{"compound": "Sn4Pb2SiC", "space_group": "I-4, tetragonal", "method": "r²SCAN", "density of states N(E) averaged over approximately EF ± 0.4 eV [states/eV per atom]": 0.160, "maximum zone-centre vibrational frequency of the computational cell [cm⁻¹]": 508.9, "ΔH_mix relative to Sn2PbSi (I-42d) and Sn2PbC (I-42d) [meV per atom]": 1.143}
{"compound": "TiAgGa", "space_group": "Amm2, orthorhombic", "system": "using the ScAgGa cell parameters", "method": "GGA-PBEsol", "density of states N(E) averaged over approximately EF ± 0.4 eV [states/eV per atom]": 0.885, "orientationally averaged unscreened plasma frequency [eV]": 3.433, "direction-averaged resistivity scaling figure of merit (ρ0λ) [10⁻¹⁶ Ω m²]": 13.46}
{"compound": "AlB2-type HfB2", "space_group": "P6/mmm, hexagonal", "method": "HSE12s+SOC", "density of states N(E) averaged over approximately EF ± 0.4 eV [states/eV per atom]": 0.087}
{"compound": "Zr4HfGa", "space_group": "P4/mmm, tetragonal", "method": "optPBE-vdW", "density of states N(E) averaged over approximately EF ± 0.4 eV [states/eV per atom]": 1.184}